Calculated properties

According to TPSS, ZrVCN (R3m, rhombohedral) (-0.5% strain applied along the [0001] axis) has a D(E) averaged from about 0.2 eV below to about 0.2 eV above EF of 0.457 states/eV per atom, a mean Fermi velocity ⟨vF⟩ of 3.972 10⁵ m/s, a strain energy Es of 0.348 meV atom⁻¹ and a σ (uniaxial, tension positive) of -1.980 GPa.